Simulation summary

## low-density non-crystalline InGaZnO$_{4}$ (mass density 4.75 g/cm³), Zn atom (with a share of the trapped electrons; neighbours O at 1.93, 1.94 and 2.03 Å; nearest metal In at 2.64 Å; 1.99 Å from the defect) at an O vacancy holding one H (charge -1; as H on metal; the missing O was bonded to 1 In, 1 Ga and 1 Zn; nearest metals In at 2.0 Å, Zn at 2.0 Å, Ga at 2.0 Å, Ga at 3.0 Å and Zn at 3.7 Å)
HSE06 ΔSCF on r2SCAN geometries results
remark: not checked against measurements; a learned potential made the glass; it may ionize in a larger cell; metals trap two of the electrons, and in HSE06 such forms are almost never as stable as charge +1; without the cell's charged background, about 0.2 eV higher per unit of positive charge
core-level Zn 2p binding-energy shift (relative to its element's mean in the defect-free film): -0.98 eV